{"compound": "amorphous InGaZnO4", "system": "Ga atom (bonded to 4 O at 1.83 to 1.87 Å), defect-free, quenched sample 2", "method": "r2SCAN with semicore states", "remark": "such values missed their lab check; a learned potential made the glass", "nuclear quadrupole coupling constant C_Q of ⁷¹Ga [MHz]": -17.1}
{"compound": "TaN(100) (cubic, clean, distorted)", "system": "C atom (in C4F2; bonded to F and 2 C) of reacted hexafluorobutadiene (split into C4F2 (on N and Ta) and 4 × F (on Ta)), adsorbed at a surface density of 0.65 × 10¹⁴ per cm²", "method": "r2SCAN+rVV10", "remark": "the thin slab distorts; the surface is metastable, as it has a lower form; other products may be lower", "d_C-F [Å]": 1.34, "minimum bond distance r_min(C–C) [Å]": 1.39, "largest bonded C–C distance [Å]": 1.42, "height h above the top non-H atom of the adsorbate-free slab [Å]": 1.8}
{"compound": "diamond cubic silicon", "space_group": "Fd-3m", "system": "nearest-neighbor Ge(Si)–Zn(Si) pair, charge 0, spin 1, about Cs symmetry, nucleus: Si with 4 Si at 2.36 Å, 3.83 Å from the atom with the most spin, mean of 2 alike", "method": "DD-PBE0 on HSE06 geometries", "remark": "the ground state is unsure; the isotropic part lacks core polarization", "²⁹Si a_iso [MHz]": -5.50, "anisotropic ²⁹Si hyperfine constant b (A∥ = a + 2b) [MHz]": -2.29}
{"compound": "gas-phase reaction Al(CH3CH(CH2)CH3)F2 → Al(CH3CHCH2)F2 + CH3", "method": "a collision-limit estimate on PBE0-D3(BJ) with Lindemann falloff", "remark": "not checked against measurements", "log10 of the upper-bound rate coefficient in s⁻¹ (300 °C, 100 Pa N2 buffer gas)": -10.1}
{"compound": "the third transition state in the aqueous cleavage of the Ga-O bond of GaF2(H2O)-OGa(OH)2(H2O) (a cluster model of Ga2O3) by H3PO4", "system": "3 further explicit waters, etchant at 1 mol/L, a path on which the metal first binds the new group; at this point: Ga-O breaks", "method": "B3LYP-D4/C-PCM", "gallium–oxygen separation along the bond to the leaving group [Å]": 2.923, "magnitude of the imaginary frequency ν‡ [cm^-1]": 95}
{"compound": "RhAl(110) slab with one Si atom substituted at the Rh site 2.3 Å below its Al/Rh-terminated surface", "method": "rev-vdW-DF2", "remark": "this method missed its lab check on pure metals; metastable, as a structure with a displaced host atom lies lower", "substitution energy E_sub (Si on the Rh site, elemental solid reference states) [eV]": 2.53, "segregation energy E_seg with respect to the same type of site at a depth of 4.3 Å (negative if this site is favoured) [eV]": -0.93}
{"compound": "Cu(111) surface carrying 4.6 adsorbed nitrogen atoms per nm², with no termination before adsorption", "system": "removal of one surface atom as Cu(g), surface area of 0.66 nm² per cell", "method": "RPBE//r2SCAN+rVV10", "remark": "not checked against measurements; a rebuilt layer, which a real surface needn't reach; an upper bound", "removal energy at the easiest site found, with any ligands taken from the surface [eV]": 3.45}
{"compound": "wurtzite GaN containing 50 at.% erbium relative to total cations", "system": "zero stress, one Ga24Er24N48 special quasirandom structure (SQS)", "method": "r2SCAN+rVV10", "crystal density [g/cm3]": 7.831, "effective frequency of polar phonons polarized perpendicular to c [cm^-1]": 451, "effective polar-mode frequency along the c-axis [cm^-1]": 380}